Simulation summary

[r²SCAN+rVV10] Cm₄O₃Br₄ in Pmm2, orthorhombic: CB effective mass mn* within the layers = 1.6 m₀, electron DOS effective mass = 2.1 m₀, effective conduction band density of states (300 K) = 7.7e+19 cm^-3, energy separation to the next conduction band of the same spin = 0.08 eV, separation between Ec↑ and Ec↓ = 0.03 eV, mh* = 3.1 m₀
[r2SCAN] calcium palladium germanide (Ca₅Pd₂Ge) in I4/mcm, tetragonal: E_f = -0.63 eV atom⁻¹
[r2SCAN] Ta₄NbRu intermetallic in P4/mmm, tetragonal: electronic density of states at the Fermi level N(EF) = 0.69 per eV per atom
[r2SCAN] barium silver silicide (Ba₃Ag₂Si₄) in C2/m, monoclinic: theoretical VBM–CBM gap = 0.00 eV
[r2SCAN] La₃ONS₂ in C2/m, monoclinic: me* along b = 0.57 m₀, me* at 21° from the ab-plane normal = 1.8 m₀, me* at 9° from [101̄] = 3.4 m₀
[r²SCAN+rVV10] cadmium indium iodide (CdIn₄I₆) in P4/mnc, tetragonal: electron effective mass = 0.33 m₀
[r²SCAN+rVV10] C₂₈H₁₈Br₄CoF₂N₂O₂ in C2, monoclinic: Co–O nearest-neighbor distance = 1.93 angstrom
[r2SCAN] magnesium cadmium zinc sulfide (Mg₂CdZnS₄) in I4̄2m, tetragonal: S NQCC (absolute value) = 6.06 MHz, highest-frequency S NQR line = 3.48 MHz
[r²SCAN+rVV10] V2TeSe3 in P-6m2: V–Se nearest-neighbor distance = 2.51 angstrom, V–Te nearest-neighbor distance = 2.67 angstrom
[r2SCAN] La2CuAl3 in Fmmm: volume = 24.2 Å^3/atom
[r2SCAN] LaAgOS in P4/nmm, tetragonal: VB1–VB2 splitting = 0.00 eV
[r²SCAN+rVV10] cesium yttrium scandium iodide (CsYScI₆) in C2, monoclinic: hole mass along the b-axis = 4.6 m₀